Simulation summary

formula	method	remark	activation barrier relative to the adsorbed reactant [eV]
dissociation step *CH3NH → *CH3 + *NH on the (10-15) facet of Ru	rev-vdW-DF2	this method missed its lab check	1.55
dissociation step *SiHOH → *OH + *SiH on the (321) facet of Mo	rev-vdW-DF2	this method missed its lab check; further bonds break past the saddle	0.21